{"formula": "ordered HgSe0.5S0.5", "sg": "P-4m2, No. 115", "xc": "r2SCAN", "density [g/cm³]": 7.67, "energy above competing phases [meV/atom]": 24, "cohesive energy [eV/atom]": 1.82, "states at Fermi level [per eV per atom]": 0.01}
{"formula": "La2N", "sg": "R-3m, No. 166", "xc": "PBEsol", "density [g/cm³]": 6.38, "energy above competing phases [meV/atom]": 24, "states at Fermi level [per eV per atom]": 1.05}
{"formula": "CrF7MgNa2 weberite(011)", "xc": "r²SCAN+U", "remark": "may be polar", "surface energy [J/m²]": 0.98}
{"formula": "LiNbO3-type MgO3Sn", "xc": "G0W0 with spin-orbit coupling", "calculated band gap [eV]": 4.87, "measured": "MgO3Sn (phase not stated): optical gap = 3.38 eV (film, direct allowed, spray-deposited from 1:1 Mg:Sn solution, annealed at 500 C, Tauc plot)"}
{"formula": "Hf15O32Ta", "sg": "P1, No. 1", "xc": "r2SCAN", "formation energy [eV per atom]": -3.73}
{"formula": "MnNi4", "sg": "I4/m, No. 87", "xc": "revTPSS", "remark": "the magnetic order is undecided", "net magnetic moment [μB per atom]": 1.17, "measured": "Ni0.8Mn0.2 (alloy): saturation moment per atom = 0.43 μB (96 K, at elevated temperature, not extrapolated to 0 K, magnetization)"}
{"formula": "ordered Mg0.75Cd0.25Se", "sg": "Pm-3m, No. 221", "xc": "r²SCAN+rVV10", "calculated least direct gap [eV]": 0.88}
{"formula": "Se4Zr5(110)", "sg": "I4/m, No. 87", "xc": "r2SCAN", "surface energy [J/m²]": 0.56}
{"formula": "Sr2Ir3O8", "sg": "R-3m", "xc": "HSE06", "volume [Å³ per atom]": 14.0}
{"formula": "eulytite (Bi4O12Si3)", "case": "interstitial Co atom", "xc": "r²SCAN, against HSE06's band edges", "defect's donor level, below the conduction-band bottom [eV]": 1.51, "defect's acceptor level, above the valence-band top [eV]": 3.82, "defect's deepest level, from the nearer band edge [eV]": 2.59}
{"formula": "AsBeGeP", "sg": "Cc, No. 9", "xc": "r2SCAN", "bulk modulus [GPa]": 84}
{"formula": "B2 IrSc", "sg": "Pm-3m, No. 221", "xc": "r²SCAN+rVV10", "shear modulus [GPa]": 82, "Young's modulus [GPa]": 214}
{"formula": "LaMg2Si2", "sg": "P4/mmm", "xc": "r2SCAN", "volume [Å³ per atom]": 21.6}
{"formula": "BaO6PbSi2", "sg": "Cmcm, No. 63", "xc": "r2SCAN", "calculated band gap [eV]": 4.41}
{"formula": "Ca6HI2N3", "sg": "P-3m1, No. 164", "xc": "HSE06", "calculated least direct gap [eV]": 3.35, "calculated band gap with spin-orbit coupling [eV]": 2.84, "density [g/cm³]": 3.63, "energy above competing phases [meV/atom]": 17}
{"formula": "AgGaSSe(11-1)", "sg": "Cc, No. 9", "xc": "r²SCAN+rVV10", "surface energy [J/m²]": 0.54}
{"formula": "Cr3S4-type FeS4Ti2", "xc": "r2SCAN", "net magnetic moment [μB per atom]": 0.00}
{"formula": "BaGeNa2O4(101)", "sg": "I-42m, No. 121", "xc": "r2SCAN", "surface energy [J/m²]": 0.74}
{"formula": "NaCl-type BTi", "case": "nonmagnetic calculation", "xc": "r2SCAN", "formation energy [eV per atom]": -0.37, "measured": "BTi (Pnma): formation enthalpy = -167.2 kJ/mol (SHS calorimetry)"}
{"formula": "Au2Bi4Sr(100)", "sg": "P42/mnm, No. 136", "xc": "r²SCAN+rVV10", "surface energy [J/m²]": 0.47}
{"formula": "Ga2V3O8", "sg": "C2/c", "xc": "r²SCAN+U", "remark": "the magnetic order is undecided", "net magnetic moment [μB per atom]": 0.08}
{"formula": "orthorhombic BaO3Si", "case": "Sb replacing Si", "xc": "the study of a defect (r²SCAN, against HSE06's band edges)", "defect's formation energy in mid-gap, under the growth that favours it [eV]": 2.12}
{"formula": "GeSi3Te4", "sg": "Pm-3m", "xc": "r²SCAN+rVV10", "density [g/cm³]": 5.64, "energy above competing phases [meV/atom]": 272, "cohesive energy [eV/atom]": 3.37, "states at Fermi level [per eV per atom]": 0.12}
{"formula": "ORuZr3", "sg": "Cmcm, No. 63", "case": "interstitial N atom", "xc": "r2SCAN", "volume that one added N atom takes up [Å³]": 5.6, "change of the cell's net moment with one N atom added [μB]": 0.00}